{"formula": "interstitial O near the interface of SiO2 on the polar faces of 4H-SiC (model 3)", "case": "1.0 Å into the amorphous SiO2 from interface 1, the Si face, (0001), of 4H-SiC against SiO2, bonded to 2 Si at charge 0, bonded to 2 Si at charge -2", "xc": "hybrid DFT (HSE06)", "remark": "one site in one model; one charge is only metastable; its rebonding leaves an atom further out short of a bond; the defect moves or rebonds away from this site; this method missed its lab check", "thermodynamic charge-state transition energy (0/-1) measured from the valence band top of 4H-SiC [eV]": 4.32, "E_CBM − ε(0/-1) in 4H-SiC [eV]": -1.18, "ε(0/-1) − E_VBM, a-SiO2 [eV]": 6.87, "E_CBM(a-SiO2) − ε(0/-1) [eV]": 0.60}